Computed values

Fe3Cu intermetallic in P63/mmc; PBEsol; net magnetization 1.30 Bohr magnetons per atom
CIN in Pmmn, at 1.5 GPa; rVV10 (remark: doubtful); effective mass of electrons 1.77 mₑ
Xe in Im-3m; PET-OMat-S+D3(BJ) (machine-learned potential); average volume per atom 63.7 A^3/atom
RbSO4F in P-1; r2SCAN (remark: doubtful); effective mass of electrons 6.81 mₑ